Task: estimate the GGA-PBEsol result for Ti3TcO (P4/nmm).
Answer: bulk modulus 187 GPa

Task: estimate the r2SCAN+rVV10 result for pyrite-type CdSe2.
Answer: bulk modulus 60 GPa

Task: estimate the r²SCAN result for Zr4N3 (I4/mmm).
Answer: bulk modulus 217 GPa

Task: estimate the r²SCAN result for cubic La2YO4 (Fd-3m).
Answer: bulk modulus 120 GPa

Task: estimate the r²SCAN result for MnIr2Se4 (P2/m).
Answer: bulk modulus 115 GPa

Task: estimate the r²SCAN result for monoclinic YBeSiN3 (Cc).
Answer: bulk modulus 148 GPa

Task: estimate the r2SCAN+rVV10 result for MgSb2Te4 (R-3m).
Answer: bulk modulus 33 GPa

Task: estimate the r2SCAN+U result for orthorhombic SrCu10O6 (Aea2).
Answer: bulk modulus 66 GPa

Task: estimate the r2SCAN+U result for orthorhombic MgBeTi2V2O8 (C222_1).
Answer: bulk modulus 176 GPa

Q: What does r²SCAN give for rhombohedral Ca2Y3N4 (R-3m)?
A: The bulk modulus is 80 GPa.

Task: estimate the r²SCAN result for tetragonal LiAl7 (P4/mmm).
Answer: bulk modulus 80 GPa

Q: What does r2SCAN+U give for orthorhombic FeTi3Nb2O12 (Pmna)?
A: The bulk modulus is 185 GPa.

Q: What does r²SCAN give for tetragonal ordered Sn0.5Ge0.5O2 (I4_1md)?
A: The bulk modulus is 218 GPa.

Task: estimate the r2SCAN+rVV10 result for tetragonal Li2Mg12ScAlO16 (P4/mmm).
Answer: bulk modulus 162 GPa

Q: What does r²SCAN give for monoclinic NiSi3P4 (Cm)?
A: The bulk modulus is 106 GPa.

Task: estimate the r2SCAN+rVV10 result for BeZn3Al4Sb4Te4 (Pm).
Answer: bulk modulus 55 GPa

Q: What does r2SCAN+rVV10 give for hexagonal Nd(OH)3?
A: The bulk modulus is 76 GPa.

Q: What does r2SCAN+rVV10 give for IrSi2 (Fm-3m)?
A: The bulk modulus is 203 GPa.

Task: estimate the r2SCAN+rVV10 result for rhombohedral ordered Sn0.2Ge0.8Se (R3m).
Answer: bulk modulus 38 GPa

Q: What does r2SCAN+D4 give for Si2O (P63/mmc)?
A: The bulk modulus is 95 GPa.

In experiments on MgGa2O4 (spinel, Fd-3m), the bulk modulus is 192 GPa (single crystal, 298 K, derived from measured elastic stiffnesses).
Q: What does r²SCAN give for orthorhombic MgGa2O4 (Pnma)?
A: The bulk modulus is 195 GPa.

Task: estimate the r²SCAN result for tetragonal Co8Sn (I4/mmm).
Answer: bulk modulus 180 GPa

In the lab, AlP (F-43m) shows a bulk modulus of 95 GPa.
Task: estimate the r²SCAN result for zincblende AlP.
Answer: bulk modulus 90 GPa

Task: estimate the r²SCAN result for tetragonal Bi2ZrO4Cl2 (I4/mmm).
Answer: bulk modulus 54 GPa